Calculated properties

crystal; space group; case; method; magnetic moment [Bohr magnetons per atom]
CuIr6Fe; #123; constrained to the FePt6Cu lattice; r²SCAN; 0.64